the reaction Ti(CH3NCH2)(N(CH3)2)* → Ti(N(CH3)2)* + CH3NCH2* on N/Ti-terminated TiN(100) | harmonic transition-state theory on RPBE//rev-vdW-DF2 | log10 k<sub>fwd</sub> (s⁻¹) at 200 °C -8.6 | log10 k<sub>fwd</sub> (s⁻¹) at 300 °C -4.7 | log10 k<sub>fwd</sub> (s⁻¹) at 400 °C -2.0 | base-10 logarithm of the per-site reverse rate constant in s⁻¹ at 300 °C and unit coverages 11.9
(110) surface of silicon with every outermost atom terminated by a single hydrogen atom, etch step (*Si)(*SiH)2SiF + HF(g) → (*Si)(*SiH)SiF2 + *SiH2 (HF breaking the Si-Si chain bond), 1.25 nm² cell | r2SCAN+rVV10 (remark: this method missed its lab check on barriers) | E<sub>act</sub> (adsorbed reactants → TS) 1.81 eV | transition state energy E<sub>TS</sub> referenced to the free reactants 1.51 eV | activation energy of the reverse reaction 1.93 eV
a-In–Ga–Zn–O with cation ratio In:Ga:Zn = 5:1:6, In atom (neighbours O at 2.06, 2.08, 2.11 and 2.22 Å; H at 2.09 Å; nearest metal Zn at 3.06 Å; 2.09 Å from the defect) at interstitial H (charge 0; as H on metal; nearest metals Zn at 1.8 Å, Zn at 1.8 Å, In at 2.1 Å, Zn at 2.9 Å and In at 3.5 Å) | DFT-r2SCAN (remark: a learned potential made the glass; the structure isn't a minimum in HSE06; this method's Ga and In couplings were 30 to 70% too small in two measured radicals; the isotropic part lacks core polarization; this form is never the stable one in HSE06) | isotropic part of the ¹¹⁵In hyperfine tensor -110 MHz | ¹¹⁵In hyperfine interaction along the principal axis of weakest coupling -97.0 MHz | intermediate-magnitude principal value of the ¹¹⁵In hyperfine tensor -115 MHz | ¹¹⁵In hyperfine coupling tensor principal component (largest in magnitude) -119 MHz
NiSi2 (Fm-3m), interstitial Ge | DFT-r2SCAN (remark: the real crystal may never be dilute in its defects) | point-defect relaxation volume from a 192-site supercell calculation 24.2 Å3 | distance from the point-defect atom to the closest silicon atom 2.32 angstrom | Bader charge of the Ge defect atom -0.06 e
a Ga dangling bond (backed by two As and one O) near the interface of Al2O3 on cation-terminated In0.5Ga0.5As(001), 0.5 Å into the In0.5Ga0.5As from interface 2, the lower cation-terminated (001) face of In0.5Ga0.5As against Al2O3, total charge 0, reaction: Ga-H → bare Ga + H in a nearby bond | RPBE (remark: one path at one site in one model; the bonds that change differ from those named; the products have a lower arrangement; not checked against measurements) | activation energy of the reverse reaction 0.22 eV | reaction energy 0.73 eV
indium zinc oxide (amorphous, 2 In per 1 Zn), In atom (bonded to 5 O at 2.07 to 2.31 Å), defect-free, quenched sample 1 | LAK on r2SCAN geometries (remark: such values missed their lab check, which had only other elements; a learned potential made the glass) | ¹¹⁵In NMR quadrupolar coupling parameter C_Q 373 MHz
polar orthorhombic (Pca21) ZrO<sub>2</sub> with Yb on 18.8% of the cation sites and compensating vacancies on 4.69% of the O sites, stress-free, one quasi-random Zr26Yb6O61 cell, single domain, axis 1 the long one and 3 along the polarization as counted from fluorite | DFT (LDA) (remark: not checked against measurements; the polar phase is strongly distorted) | 31 component of the piezoelectric stress tensor e 0.97 C m⁻² | 32 component of the piezoelectric stress tensor e -0.46 C m⁻² | 15 component of the piezoelectric stress tensor e 0.31 C m⁻² | 24 component of the piezoelectric stress tensor e 0.57 C m⁻²
monoclinic Ga1 In1 O4 Zn1 (P2/m, no. 10), Pt<sub>Ga</sub>, with its cations ordered, net spin 1 μB at charge 0 and 0 μB at charge -1 | DFT-HSE06 (remark: such values missed their lab check) | E(q = 0, R<sub>eq</sub> of q = -1) − E(q = 0, R<sub>eq</sub> of q = 0) 1.23 eV | Huang–Rhys factor in charge state 0, starting from the geometry of charge state -1 34 | ħΩ (charge 0, 0/-1 configuration coordinate) 32 meV | E(q = -1, R<sub>eq</sub> of q = 0) − E(q = -1, R<sub>eq</sub> of q = -1) 1.17 eV | Huang–Rhys factor in charge state -1, starting from the geometry of charge state 0 44 | ħΩ (charge -1, 0/-1 configuration coordinate) 23 meV
dissociation of adsorbed CH<sub>3</sub>CH(CH<sub>3</sub>)CH<sub>3</sub> into adsorbed CH<sub>3</sub>CH(CH<sub>2</sub>)CH<sub>3</sub> and H on the Al/Rh-terminated RhAl(110) surface | RPBE//rev-vdW-DF2 | E<sub>TS</sub> relative to the gas-phase reactant 1.28 eV
tetragonal HfO<sub>2</sub>:Sn (P42/nmc, Sn at 3.12% of cations), stress-free, one quasi-random Hf31SnO64 cell | r2SCAN+rVV10 (remark: this method missed its lab check) | energy relative to the polar orthorhombic Pca2_1 phase 78.5 meV per formula unit
added oxygen atom in amorphous TaC, mean over cells | DFT-r2SCAN (remark: not checked against measurements; a learned potential made the glass) | zero-point correction to the activation energy of permeation (from triplet O2 gas) 0.03 eV
*SiBrI<sub>3</sub> → *SiBrI<sub>2</sub> + *I on Mo<sub>3</sub>Si(110) (Si-terminated) | harmonic transition-state theory on r2SCAN+rVV10//rev-vdW-DF2 (remark: the same calculation in rev-vdW-DF2 missed its lab check on barriers; the barrier may be too low, as DFT didn't follow the whole path; it probably has a faster way to split) | log10 k<sub>fwd</sub> (s⁻¹) at 200 °C 10.6 | log10 k<sub>fwd</sub> (s⁻¹) at 300 °C 10.9 | log10 k<sub>fwd</sub> (s⁻¹) at 400 °C 11.2 | base-10 logarithm of the per-site reverse rate constant in s⁻¹ at 300 °C and unit coverages 5.6 | log10 of the probability of reaction per surface impingement from the gas at 300 °C 0.0
a-Ga<sub>2</sub>O<sub>3</sub>, O atom (bonded to 3 Ga at 1.87 to 1.92 Å), defect-free, quenched sample 2 | LAK on r2SCAN geometries (remark: such values missed their lab check; a learned potential made the glass) | C_Q (e²qQ/h) of ¹⁷O 5.53 MHz
layer of CH<sub>3</sub>O adsorbates on the mixed Sc–Si termination of ScSi(010) (axis convention c < a < b), 1.16 nm² cell | rev-vdW-DF2 (remark: not checked against measurements; the surface itself rearranges; the program warned about an electronic state) | mean energy of formation per adspecies at a surface density of 7.7 nm⁻², relative to CH<sub>4</sub>(g), H<sub>2</sub>O(g) and H<sub>2</sub>(g) -0.54 eV | mean energy of formation per adspecies at a surface density of 8.6 nm⁻², relative to CH<sub>4</sub>(g), H<sub>2</sub>O(g) and H<sub>2</sub>(g) -0.45 eV
bare Mo(110) surface relative to amorphous SiO<sub>2</sub> with 4.1 OH nm⁻², initial uptake of bis(cyclopentadienyl)dihydridomolybdenum with no inhibitor, precursor at 10 Pa | transition-state theory on rev-vdW-DF2//r2SCAN+rVV10 (no better than guessing on published processes) (remark: this method missed its lab check on sticking probabilities; first steps on ideal surfaces, not a film's selectivity; one patch of a glass that a learned potential made; the limits are for a further step that takes 1 s or no time; the slab has a lower form; this approach missed its lab check on selectivity; uptake on Mo(110) may be too high; uptake on SiO2 may be too high) | lower limit of log10 of the uptake-rate ratio Mo(110)/SiO<sub>2</sub> at 150 °C 4.5 | lower limit of log10 of the uptake-rate ratio Mo(110)/SiO<sub>2</sub> at 250 °C 4.5 | upper limit of log10 of the uptake rate on Mo(110) over that on SiO<sub>2</sub> at 150 °C 7.5 | upper limit of log10 of the uptake rate on Mo(110) over that on SiO<sub>2</sub> at 250 °C 6.9
non-crystalline Si<sub>3</sub>N<sub>4</sub> with 4.3 surface NH<sub>2</sub> and 4.3 surface NH per square nanometer, reaction N-H* + MoO2Cl2 → N-MoO2Cl* + HCl at a full inhibitor layer of 2,2,6,6-tetramethyl-3,5-heptanedione (enol) (bound by Hthd + NH2* → C11H19O2* + NH3; 1.7 per nm²), 1.16 nm² cell, gas at 10 Pa | transition-state theory on optB88-vdW//r2SCAN+rVV10 (remark: not checked against measurements; from a constrained structure, not a true saddle; its edge-sharing tetrahedra may be unusually reactive; one patch of a glass that a learned potential made; the slab has a lower form; with estimated vibrations) | Arrhenius activation energy of the reaction from the adsorbed state at 400 °C 1.72 eV | log10(k/s⁻¹) from the adsorbed state at 400 °C -0.5 | log10 of the reaction probability at 400 °C -14.1
zinc-blende SiGe (F-43m, no. 216), vanadium interstitial defect, an ordered alloy, net spin 4 μB at charge +1 and 3 μB at charge 0, in a metastable form at charge 0 | DD-r2SCAN (remark: a lower electronic state was found; from an extrapolated curve; such values missed their lab check) | E(q = 0, R<sub>eq</sub> of q = +1) − E(q = 0, R<sub>eq</sub> of q = 0) 0.04 eV | Huang–Rhys factor in charge state 0, starting from the geometry of charge state +1 2.3
the aqueous cleavage of the Si-N bond of Si(NHSiH3)(NH2)2-NHSiH3 (a cluster model of silicon nitride) by acid hydrolysis with H3O⁺, 3 further explicit waters, etchant at 1 mol/L, associative path | ωB97M-V/SMD//B3LYP-D4 (remark: this method missed its lab check) | E<sub>el</sub>(INT3, adduct) − E<sub>el</sub>(separated reactants) -83.3 kJ/mol | electronic energy of the fourth transition state (hydrogen transfer) relative to the isolated reactants -80.6 kJ/mol | electronic energy ΔE of the fourth reaction intermediate (adduct) referenced to infinitely separated reactants -125.1 kJ/mol | electronic energy of the 5th TS (Si-N bond breaks) minus the sum of the electronic energies of the isolated reactants -107.7 kJ/mol | electronic energy of the post-reactive complex measured from the reactants at infinite separation -185.5 kJ/mol
the gas-phase dissociation BiBr2⁻ → BiBr⁻ + Br | ωB97M-V//ωB97X-D3(BJ) (remark: not checked against measurements) | D(0 K) 2.89 eV
Br adatom on the Al-terminated (110) surface of γ-TiAl | detailed balance with unit sticking on optB88-vdW//rev-vdW-DF2 (remark: the same calculation in rev-vdW-DF2 missed its lab check on binding energies) | log10 of the desorption rate constant in s⁻¹ at 200 °C -19.1 | log10 of the desorption rate constant in s⁻¹ at 300 °C -13.3 | log10 of the desorption rate constant in s⁻¹ at 400 °C -9.3
polar orthorhombic (Pca21) ZrO2 with Mg on 3.12% of the cation sites and Nb on 6.25% of the cation sites, stress-free, one quasi-random Zr29Nb2MgO64 cell, single domain, axis 1 the long one and 3 along the polarization as counted from fluorite | DFT-r2SCAN (remark: not checked against measurements) | piezoelectric charge constant d33 -1.9 pm/V | piezoelectric charge constant d31 -5.5 pm/V | piezoelectric charge constant d32 -3.0 pm/V | piezoelectric charge constant d15 -4.6 pm/V | piezoelectric charge constant d24 9.3 pm/V | d<sub>33</sub>,f of a substrate-clamped film along the c axis -4.22 pm/V
polar orthorhombic (Pca21) ZrO2 with Nd on 6.25% of the cation sites and compensating vacancies on 1.56% of the O sites, (001) film at +2% biaxial strain, one quasi-random Zr30Nd2O63 cell, single domain, axis 1 the long one and 3 along the polarization as counted from fluorite | DFT-PBEsol (remark: not checked against measurements) | elastic tensor component C<sub>11</sub> 229 GPa | elastic tensor component C<sub>22</sub> 325 GPa | elastic tensor component C<sub>33</sub> 314 GPa | elastic tensor component C<sub>23</sub> 102 GPa | elastic tensor component C<sub>13</sub> 72 GPa | elastic tensor component C<sub>12</sub> 72 GPa
indium gallium oxide (amorphous, 1 In per 1 Ga), O atom (bonded to 1 In and 2 Ga; 2.89 Å from the defect) at interstitial H (charge -1; as H on metal; nearest metals In at 1.7 Å, In at 2.0 Å, Ga at 3.2 Å, Ga at 3.5 Å and In at 3.5 Å) | DFT-r2SCAN (remark: not checked against measurements; a learned potential made the glass; usually not the lowest form at this charge; includes a lasting rearrangement of the glass; without the cell's charged background, about 0.2 eV higher per unit of positive charge; with the core hole its sign may differ) | initial-state oxygen 1s core-electron binding energy minus its mean value in the film without defects 0.23 eV | change in the atom's initial-state O 1s binding energy on introducing the defect -0.05 eV
Mo(110) (clean surface), surface Mo atom (bonded to 10 Mo, and to C and Co of the adsorbate; 0.1 Å above the adsorbate-free surface's top heavy atom; one of 2 alike) beside intact adsorbed CoCp2, coverage 0.89 per nm² | RPBE ΔSCF on r2SCAN+rVV10 geometries (remark: its lab check passed, but had no case like this; partly dissociated, with a bond stretched by over 18%) | binding energy E<sub>b</sub> of the molybdenum 3d5/2 level with respect to the Fermi energy after calibration to one experimental line 227.87 eV | Mo 3d5/2 CLS relative to the substrate component -0.03 eV